BiP3Rh4S4 in P1, No. 1, P1 site ordering, fraction of unlike pairs = 42%; LDA; reciprocal of the direction-averaged inverse hole effective mass 0.446 m₀
CuInSeS in C2, P1 order with 50% unlike pairs; r2SCAN+SOC (remark: doubtful: it includes the strain energy of another functional's geometry); ΔE relative to the Cc configuration 67.76 meV atom⁻¹
C24F16N2 in P21/c; r2SCAN+rVV10; atomic volume 11 A^3/atom
Pb5SrTe6 in C2/m, No. 12, (001) biaxial strain, ε∥ = +3%, ε⊥ = 0; PBEsol; conduction-band effective mass 0.18 m₀
BaCaHgAs2 in Cmc21; r²SCAN; atomic volume 28 A^3/atom
CuMn4Te8 in F-43m, No. 216; r²SCAN; bulk modulus B 39 GPa
Al4Ga2LaZn in P4/mmm, No. 123; PBEsol+D3; formation energy per atom -0.3 eV atom⁻¹
Al3Zr2 in Fdd2, No. 43, under biaxial strain of -1% in the (001) plane; EAM (force field) (remark: doubtful: it relaxed to a cell whose proportions differ from the given one's by over 8%); strain energy per atom 0.993 meV atom⁻¹; direction-averaged in-plane stress σip (positive for tension) -0.816 GPa
Cs4KCuO2Se in P4/mmm; LAK; computed Eg 0.9 eV
C2H6Cl5TaTe in Cmc21, No. 36; revPBE0; computed Eg 3.6 eV
LaLuO3 in P3m1, -0.8% biaxial strain in the (11-20) plane; mBJ; reciprocal of the direction-averaged inverse hole effective mass 1.647 m₀
HfSe10Sn4 in P-3m1, No. 164, under biaxial strain of +1.5% in the (0001) plane; r2SCAN+D3(BJ); computed lowest direct bandgap 1.268 eV
Cr3Ta2 in I4/mmm, No. 139; r²SCAN; average DOS within approximately ±0.2 eV of the Fermi level 0.692 states/eV per atom
Rh3AgCu2Al2 in Pmmm, +1.6% uniaxial strain along [010]; AM05; average DOS within approximately ±0.2 eV of the Fermi level 0.378 states/eV per atom
F6FeNb in Fm-3m, No. 225, spins antiparallel between neighbouring (311) planes; r²SCAN; magnetic moment 0.0 μ_B/atom
Na2SiTe4Zn in I-4, No. 82; vdW-DF-C09 (remark: doubtful: it relaxed to a cell whose proportions differ from the given one's by over 8%); reciprocal of the direction-averaged inverse hole effective mass 0.390 m₀